Computed values

Crystal & Symmetry & Case & Method & Remark & Result \\
\hline
HfCoSi & F$\bar{4}$3m & - & LDA & doubtful: it includes the strain energy of another functional's geometry & E$_f$ -0.6 eV per atom \\
Ge3SiO8 & Cmmm & +1.5% biaxial strain in the (100) plane, other dimensions held & GGA-PBE & without LO-TO splitting & ω$_{max}$(Γ) 784 cm⁻¹ \\
LiYPCl & R3m & - & GW (G₀W₀@PBE) & - & theoretical minimum vertical band gap 3.294 eV \\
CdZnSSe & P3m1 & -3.6% uniaxial strain along [0001], other dimensions held & LDA & - & average nearest-neighbor distance 2.372 Å; smallest first-neighbour distance of zinc 2.264 Å; maximum first-shell bond length around zinc 2.416 Å \\
SrPbZr$_2$O$_6$ & P4/mmm & - & optB88-vdW & doubtful & CBM effective mass 0.87 mₑ \\
zinc blende ZnS & F-43m & +1% biaxial strain in the (001) plane & GGA-PBEsol & - & E$_{strained}$ − E$_{unstrained}$ 1.044 meV atom⁻¹; average in-plane stress (σ$_{xx}$ + σ$_{yy}$)/2 (tensile > 0) 0.898 GPa \\
CaBe$_2$Ge$_2$ & P4/nmm & - & WC & - & N(E) within ~0.2 eV of E$_F$ 0.133 states/eV per atom \\
WGe2 & I4/mmm & +0.5% biaxial strain in the (100) plane & PBE+SOC & - & N(E) within ~0.2 eV of E$_F$ 0.285 states/eV per atom; average v$_F$ 4.565 10⁵ m/s \\
ordered Sn$_{0.25}$Si$_{0.75}$C & P$\bar{4}$3m & at 4 GPa & HSE06@PBE & - & theoretical minimum vertical band gap 2.555 eV \\
Mn$_4$HgPb & P$\bar{6}$m2 & ε$_{biax}$ = +2.4% in the (10$\bar{1}$0) plane, all other strains zero & LDA & - & total magnetic moment per atom 0.0 μB per atom \\
HfNbCN & P4/mmm & - & rev-vdW-DF2 & - & mean atomic volume 12 Å3/atom \\
ordered HgS$_{0.5}$Se$_{0.5}$ & P$\bar{4}$m2 & using the Cd$_2$SSe cell parameters & AM05 & - & compression modulus 60 GPa \\